Computed values

SnCdLa2O6 (space group No. 14) was studied in MACE-MPA-0+D3(BJ) (machine-learned potential), where its shear modulus (Hill average) equals 50.15 GPa and its Young's modulus (Hill average) equals 133.3 GPa.